Computed values

gaseous Cr(CO)4(OH2), name: aquatetracarbonylchromium / PBE0-D3(BJ)//ωB97X-D3(BJ) (remark: not checked against measurements) / adiabatic electron affinity (AEA) 1.29 eV / VDE (anion) 1.86 eV
gaseous SnMe3(NiPr2), name: (diisopropylamido)trimethyltin / B2GP-PLYP-D3(BJ)//ωB97X-D3(BJ) (remark: not checked against measurements; the ion is at best metastable) / adiabatic electron affinity (AEA) -0.58 eV / VDE (anion) 0.86 eV
gaseous MgH(NiPr2), name: (diisopropylamido)hydridomagnesium / r2SCAN-D4//ωB97X-D3(BJ) (remark: not checked against measurements; the ion is at best metastable) / adiabatic electron affinity (AEA) 0.20 eV / VDE (anion) 0.98 eV
gaseous MgCp2(OH2), name: aquabis(cyclopentadienyl)magnesium / r2SCAN-D4//ωB97X-D3(BJ) (remark: not checked against measurements; more diffuse functions might bind the anion more) / AEA with rearrangement upon electron attachment 0.21 eV / vertical detachment energy of the rearranged anion 0.24 eV
gaseous Fe(chd)(CO)2, name: dicarbonyl(1,3-cyclohexadiene)iron / B2GP-PLYP-D3(BJ)//ωB97X-D3(BJ) (remark: not checked against measurements; the double hybrid and the other functionals disagree; a ground state's spin is unsure; spin-contaminated; this method's vertical and adiabatic electronic energies are in an impossible order, so at least one is poor) / adiabatic electron affinity (AEA) 0.86 eV
gaseous CuCl2, name: copper dichloride / PBE0-D3(BJ)//ωB97X-D3(BJ) (remark: the double hybrid and the other functionals disagree) / adiabatic electron affinity (AEA) 3.97 eV